{"formula": "dissociation of adsorbed CHCHCH into adsorbed CHCHC and H on Rh(211)", "xc": "harmonic transition-state theory on r2SCAN+rVV10//rev-vdW-DF2", "remark": "the same calculation in rev-vdW-DF2 missed its lab check on barriers; the slab's lower magnetic state isn't used", "200 °C forward rate constant, log10(k/s⁻¹)": 12.2, "300 °C forward rate constant, log10(k/s⁻¹)": 12.4, "400 °C forward rate constant, log10(k/s⁻¹)": 12.5, "log10 of the backward rate constant in site⁻¹ s⁻¹ at 300 °C and unit coverages": 6.1}
{"formula": "pre-reaction complex for the gas-phase abstraction reaction AlCl₃ + H → AlCl₂ + HCl", "case": "doublet", "xc": "ωB97X-D3(BJ)", "length of the Al–Cl bond that is cleaved in the reaction [Å]": 2.08, "aluminum-chlorine bond order from Mayer analysis for the bond that the reaction breaks": 1.25, "r(H–Cl) for the bond made in the reaction [Å]": 2.98, "H-Cl MBO (bond formed on reaction)": 0.00}
{"formula": "gaseous TeH(iPr)", "case": "name: hydrido(isopropyl)tellurium", "xc": "ωB97X-D3(BJ)", "ZPVE [eV]": 2.751}
{"formula": "clean Cu(111) surface", "case": "tricarbonyl(2,3-dimethylbutadiene)ruthenium adsorbed on a full inhibitor layer of 3-hexyne (bound by hexyne → C6H9* + ½ H2; 2.7 per nm²), 1.48 nm² cell, gas at 10 Pa", "xc": "transition-state theory on optB88-vdW//r2SCAN+rVV10", "remark": "not checked against measurements; with estimated vibrations", "log10 of the equilibrium site occupancy (fraction of sites) by the intact molecule at 250 °C, neglecting reactions": -8.0}
{"formula": "monoclinic P21/c HfO₂ with 6.25% cation-site Y doping and 1.56% of O sites vacant for charge compensation", "case": "clamped to the polar phase's (001) plane at +2% biaxial strain, in its own lowest orientation, one quasi-random Hf30Y2O63 cell", "xc": "DFT-LDA", "remark": "not checked against measurements", "min(apc, bpc, cpc) [Å]": 5.092, "length of the middle pseudocubic axis [Å]": 5.092, "maximum pseudocubic lattice parameter [Å]": 5.298}
{"formula": "c-BP", "case": "B vacancy, charge -3, no free-carrier scattering, 1e20 defects/cm³, 300 K, relaxation-time approximation", "xc": "PBEsol (partly with r2SCAN force constants) + T-matrix and Boltzmann transport", "remark": "the same calculation in r2SCAN missed its lab check on dopants that give free carriers; from a small supercell, whose images affect the defect strongly; a lower structure may have been missed; this charge state may not be the stable one", "frequency below which phonons contribute 50% of κL [THz]": 2.8, "mean free path below which phonons carry 50% of the heat [nm]": 940}
{"formula": "amorphous Al2O3 with 7.2 OH per nm²", "case": "reaction W(CO)6 → W(CO)5* + CO at a full inhibitor layer of (dimethylamino)trimethylsilane (bound by SiMe3(NMe2) + H* → SiC3H9* + C2H7N; 2.7 per nm²), 1.11 nm² cell, gas at 10 Pa", "xc": "transition-state theory on rev-vdW-DF2//r2SCAN+rVV10", "remark": "not checked against measurements; one patch of a glass that a learned potential made; the slab has a lower form; with estimated vibrations", "kB T² d ln k/dT for the reaction from the adsorbed state at 250 °C [eV]": 3.15, "log k (base 10, k in s⁻¹) for the surface reaction from the adsorbed state at 250 °C": -18.2, "log10(k_rev/s⁻¹) at 250 °C": 10.4, "log10 of the probability of reaction per gas-surface collision at 250 °C": -30.7}
{"formula": "P42/nmc-phase Hf₀.₅Zr₀.₅O₂ whose cation sites are 3.12% Be and whose O sites are 1.56% vacant, the vacancies compensating the dopant", "case": "clamped to the polar phase's (001) plane at -2% biaxial strain, in its own lowest orientation, one quasi-random Zr16Hf15BeO63 cell", "xc": "r2SCAN+rVV10", "remark": "not checked against measurements", "⟨ε∞⟩": 4.87}
{"formula": "t-Hf₀.₅Zr₀.₅O₂ (101) slab in vacuum (P42/nmc, 2 cation layers)", "case": "indexed on a 3.6 × 3.6 × 5.2 Å cell, Hf and Zr in alternate planes, with 4 H2O taken up on each face per 45 Å² cell", "xc": "HSE06 on r2SCAN+rVV10 geometries", "remark": "not checked against measurements; sensitive to the arrangement of H; the k-mesh can miss a band edge", "IP (average of both sides) [eV]": 6.72, "χ (mean of both faces) [eV]": 1.02, "calculated band gap (counting any surface states) [eV]": 5.7}
{"formula": "amorphous In-Ga-Zn oxide (In:Ga:Zn = 10:1:1)", "case": "nearest metal to an H on metal at an O vacancy holding one H (charge +1)", "xc": "LAK ΔSCF on r2SCAN geometries", "remark": "not checked against measurements; a learned potential made the glass; without the cell's charged background, about 0.2 eV higher per unit of positive charge", "avg. ΔBE(In 3d) (11 In sites, vs. mean In BE of the defect-free film) [eV]": 0.31, "lowest shift in In 3d core-electron binding energy (ΔCEBE) among 11 indium sites, measured from the indium mean in the defect-free film [eV]": 0.10, "In 3d core-level binding energy shift relative to the In average in the defect-free film (maximum over 11 sites where the atom is In) [eV]": 0.66, "mean core-level binding-energy shift ΔEB of In 3d (7 sites bonded to 4 O and 1 H, zero at the In average of the defect-free film) [eV]": 0.23, "mean core-level binding-energy shift ΔEB of In 3d (3 sites bonded to 5 O and 1 H, zero at the In average of the defect-free film) [eV]": 0.40}
{"formula": "4H-SiC", "sg": "P63mc", "case": "K on C's site, on the 2b site with 4 Si neighbours at a mean 1.88 Å, in the growth that favours it most, with chemical potentials relative to the elements of -0.28 eV for K and -0.59 eV for C", "xc": "r2SCAN with HSE06 band edges", "remark": "not converged with the cell's size; not checked against measurements", "formation energy E_f of the defect with charge 0 for a Fermi level at the top of the valence band [eV]": 12.12, "formation energy E_f of the defect with charge -2 for a Fermi level at the top of the valence band [eV]": 17.52, "formation energy E_f of the defect with charge -3 for a Fermi level at the top of the valence band [eV]": 20.96}
{"formula": "Li_ad on free-standing ML h-BN", "xc": "dielectric-dependent range-separated hybrid r2SCAN", "remark": "such values missed their lab check", "E(+/0) - E_VBM [eV]": 4.44, "vacuum-referenced (+1/0) charge transition level [eV]": -3.40}
{"formula": "ZrAl", "sg": "Cmcm", "case": "Zr vacancy", "xc": "PBEsol + defect scattering theory", "remark": "not checked against measurements", "Tr(Δρ0)/(3c) (c → 0) [μΩ cm per at.%]": 42.0}
{"formula": "gas-phase dissociative electron attachment e⁻ + SnH2(NMe2) → SnH2 + NMe2⁻", "xc": "CCSD(T)//ωB97X-D3(BJ)", "remark": "not checked against measurements", "thermochemical onset at 0 K [eV]": 1.10}
{"formula": "MoF₆-adsorbed hydroxylated anatase TiO₂ (001) surface, 4.7 terminal OH groups/nm²", "case": "coverage 0.78 per nm², intact", "xc": "RPA+rSE@PBEsol//r2SCAN+rVV10", "remark": "not checked against measurements; the real surface's reconstruction is left out; at best metastable, as a reacted form is lower in r2SCAN+rVV10", "binding energy to the surface (negative if bound) [eV]": -1.44}
{"formula": "non-crystalline In–Ga–Zn oxide with [In]:[Ga]:[Zn] = 2:3:1", "case": "H atom (of a hydroxyl; nearest O at 0.971 and 2.07 Å; its O has Ga at 1.88 Å (which has 5 O), In at 2.21 Å (6 O)) at interstitial H (charge +1; as a hydroxyl; nearest metals Ga at 2.4 Å, In at 2.4 Å, Zn at 2.5 Å, Ga at 2.6 Å and Ga at 2.9 Å)", "xc": "HSE06 on r2SCAN geometries", "remark": "such values missed their lab check, which had only other elements; a learned potential made the glass", "²H NMR quadrupolar coupling parameter C_Q [MHz]": 0.279, "quadrupole asymmetry parameter η": 0.07}
{"formula": "an adlayer of IrCp on Si-terminated IrSi(011) (axes b < a < c)", "case": "1.57 nm² cell", "xc": "rev-vdW-DF2", "WF at 0.6 per nm² [eV]": 4.25, "adsorbate Bader charge, averaged over the adlayer, at 0.6 adsorbates/nm² [e]": -0.43, "WF at 1.3 per nm² [eV]": 3.91, "adsorbate Bader charge, averaged over the adlayer, at 1.3 adsorbates/nm² [e]": -0.49, "WF at 1.9 per nm² [eV]": 3.69, "adsorbate Bader charge, averaged over the adlayer, at 1.9 adsorbates/nm² [e]": -0.52}
{"formula": "fluorinated (1̄11) facet of m-HfO₂ (θ_F = 18.3 nm⁻²)", "case": "surface Hf atom (bonded to 4 F and 4 O; 2.3 Å below the adsorbate-free surface's top heavy atom) beside intact adsorbed EtOH, coverage 0.76 per nm²", "xc": "r2SCAN on r2SCAN+rVV10 geometries", "remark": "the surface is metastable, as it has a lower form; a bond of the surface opens", "atoms-in-molecules (AIM) charge on Hf in the ground state [e]": 2.73, "q_Bader(Hf) with the core hole (hole charge included) [e]": 2.92}
{"formula": "bare (010) surface of β-Ga₂O₃", "case": "etch step HF(g) → F (on 1 Ga) + H (on 1 O) (HF splitting its H-F bond, starting over Ga and O), 1.37 nm² cell", "xc": "r2SCAN+rVV10", "remark": "the surface is metastable, as it has a lower form", "highest occupied level of the slab relative to the vacuum level before reaction [eV]": -6.44, "position of the slab's lowest empty level prior to reaction, with the vacuum level set to zero [eV]": -4.57, "outward dipole moment of the cell with the products adsorbed, relative to the unreacted surface [e Å]": -0.15}
{"formula": "gaseous AlHF2", "case": "name: difluorohydridoaluminium", "xc": "ωB97M-V//ωB97X-D3(BJ)", "vertical ionisation energy (VIE) [eV]": 13.24, "adiabatic ionisation energy [eV]": 11.96}
{"formula": "splitting of chemisorbed CH₂CCHCHCHCHCHCH into adsorbed CHCHCHCHCHCHCCH and a hydrogen adatom on Al-terminated θ-CuAl₂(001)", "xc": "harmonic transition-state theory on RPBE//rev-vdW-DF2", "200 °C forward rate constant, log10(k/s⁻¹)": -5.3, "300 °C forward rate constant, log10(k/s⁻¹)": -2.1, "400 °C forward rate constant, log10(k/s⁻¹)": 0.2, "log10 of the backward rate constant in site⁻¹ s⁻¹ at 300 °C and unit coverages": 0.5}
{"formula": "polar orthorhombic (Pca21) Hf0.5Zr0.5O2 with Al on 6.25% of the cation sites and compensating vacancies on 1.56% of the O sites", "case": "clamped to the polar phase's (001) plane at +2% biaxial strain, in its own lowest orientation, one quasi-random Hf15Zr15Al2O63 cell", "xc": "DFT-LDA", "remark": "not checked against measurements", "energy referenced to the polar Pca21 film [meV per formula unit]": -11.9}
{"formula": "a-In-Ga-O (cation ratio In:Ga = 3:1)", "case": "In atom (bonded to 6 O; 3.82 Å from the defect) at an O vacancy holding one H (charge +1; as H on metal; the missing O was bonded to 2 In and 2 Ga; nearest metals Ga at 2.0 Å, In at 2.1 Å, Ga at 2.3 Å, In at 2.7 Å and Ga at 3.3 Å)", "xc": "LAK on r2SCAN geometries", "remark": "such values missed their lab check, which had only other elements; a learned potential made the glass", "nuclear quadrupole interaction constant C_Q(¹¹⁵In) [MHz]": 309}
{"formula": "clean GaAs(111)B(2×2) slab", "case": "reaction PH3(g) → PH2* + H* (dissociative adsorption) at two atoms of one trimer (bare As and bare As), 1.66 nm² cell", "xc": "RPBE//r2SCAN+rVV10", "remark": "r2SCAN+rVV10 missed its lab check on barriers", "activation barrier from the adsorbed state [eV]": 1.59, "apparent barrier referenced to separated reactants [eV]": 1.78, "reverse barrier height Eb,rev [eV]": 1.25, "Ea,overall (largest energy increase from any state to a later one) [eV]": 1.78}
{"formula": "*Pt(CH₃)₂ + *O → *Pt(CH₂)(CH₃) + *OH on Pt(111)", "xc": "harmonic transition-state theory on RPBE//rev-vdW-DF2", "log10 of the forward reaction rate per site in s⁻¹ at unit coverages and 200 °C": -0.5, "log10 of the forward reaction rate per site in s⁻¹ at unit coverages and 300 °C": 1.6, "log10 of the forward reaction rate per site in s⁻¹ at unit coverages and 400 °C": 3.1, "log10 of the backward rate constant in site⁻¹ s⁻¹ at 300 °C and unit coverages": 1.0}
{"formula": "vacancy-compensated Ca-doped Pca2₁ ZrO₂, Ca on 3.12% of cation sites and vacancies on 1.56% of O sites", "case": "(001) film at -3% biaxial strain, one quasi-random Zr31CaO63 cell", "xc": "r2SCAN meta-GGA", "remark": "not checked against measurements", "cell length a [Å]": 5.129, "b [Å]": 4.924, "c-axis length [Å]": 5.222}
{"formula": "a-In-Zn-O (cation ratio In:Zn = 1:1)", "case": "Zn atom (bonded to 4 O; 3.54 Å from the defect) at an O vacancy holding one H (charge +1; as H on metal; the missing O was bonded to 2 In and 1 Zn; nearest metals In at 2.0 Å, Zn at 2.1 Å, In at 2.2 Å, In at 3.1 Å and Zn at 3.7 Å)", "xc": "r2SCAN meta-GGA", "remark": "not checked against measurements; a learned potential made the glass; without the cell's charged background, about 0.2 eV higher per unit of positive charge; with the core hole its sign may differ", "initial-state Zn 1s core-level shift (CLS) from the mean Zn binding energy in the defect-free film [eV]": -0.07, "initial-state chemical shift of the Zn 1s XPS binding energy from the same atom's defect-free value [eV]": 0.00}
{"formula": "single Ir atom on freestanding monolayer 1H-WSe₂ with one W and three adjacent Se atoms removed from the upper face", "case": "where it lands from below", "xc": "r2SCAN+rVV10", "remark": "this method missed its lab check", "vertical displacement from the sheet midplane, upward positive [Å]": -0.44}
{"formula": "amorphous WO₃ with 4.1 OH/nm² (model of the native oxide on W)", "case": "bis(ethylcyclopentadienyl)ruthenium adsorbed on a full inhibitor layer of (dimethylamino)trimethylsilane (bound by SiMe3(NMe2) + H* → SiC3H9* + C2H7N; 2.7 per nm²), less one molecule per cell,, 1.46 nm² cell, gas at 10 Pa", "xc": "transition-state theory on r2SCAN+rVV10", "remark": "not checked against measurements; one patch of a glass that a learned potential made; with estimated vibrations", "log10 of the equilibrium site occupancy (fraction of sites) by the intact molecule at 250 °C, neglecting reactions": -6.6}
{"formula": "D022 Al3Nb(112) / 7.3 Cl atoms per nm² / D022 Al3Nb(112) junction", "case": "listed from the bottom up, close-packed rows parallel, the two leads twinned", "xc": "r2SCAN meta-GGA", "remark": "an idealized interface", "minimum Cl-Al distance [Å]": 2.51, "minimum Cl-Nb distance [Å]": 2.45}
{"formula": "Langmuir–Hinshelwood reaction AlI₂* + Ti(N(CH₃)₂)2Cl₂* → AlClI₂* + Ti(N(CH₃)₂)2Cl* on the Al-terminated (110) facet of γ-phase TiAl", "xc": "rev-vdW-DF2", "remark": "this method missed its lab check; a lower minimum lies just before the saddle", "activation barrier with respect to the separately adsorbed reactants [eV]": 0.42}
{"formula": "SiH₂F* → SiH₂* + F* on the Si-terminated Mo₃Si(110) surface", "xc": "rev-vdW-DF2", "remark": "this method missed its lab check", "Ea from the adsorbed reactant [eV]": 0.36}